First-principles data

Formula	Space group	Method	N(E) within ~0.2 eV of E_F [states/eV per atom]
Zr-Zn compound ZrZn3	I4/mmm	DFT-LDA	0.350